Formula & System & Method & Remark & Switching barrier E$_{b}$ [meV per formula unit] \\
\hline
Ge-doped polar orthorhombic ZrO$_{2}$ (Pca2₁) with Ge on 6.25% of cation sites & biaxially strained (+1%) (111) film, single Zr$_{30}$Ge$_{2}$O$_{64}$ SQS, coherent polarization reversal, O-crossing path through Pbcm (cation planes traversed) & HSE06 on r²SCAN+rVV10 geometries & not checked against measurements & 206.4 \\
polar orthorhombic (Pca21) ZrO2 with Y on 6.25% of the cation sites and Nb on 6.25% of the cation sites & (001) film at 0% biaxial strain, one quasi-random Zr28Y2Nb2O64 cell, uniform polarization reversal through the tetragonal structure & HSE06 on r²SCAN+rVV10 geometries & not checked against measurements & 29.3 \\